First-principles data

Crystal & Symmetry & Case & Theory & Interatomic distance of the most elongated Ga-N neighbor pair at 17.5% applied shear strain [angstrom] & Interatomic distance of the most elongated Ga-N neighbor pair at 21% applied shear strain [angstrom] & Interatomic distance of the most elongated Ga-N neighbor pair at 24.5% applied shear strain [angstrom] \\
\hline
GaN (gallium nitride) & No. 186 & ordered Sc-for-Ga substitution (1 per 2 Ga sites), wurtzite structure, neutral GaScN2 cell of symmetry P3m1, Sc fills whole (0001) planes, in shear on (10-10) along [-12-10], other stresses relaxed & DFT-r2SCAN & 2.091 & 2.102 & 2.108 \\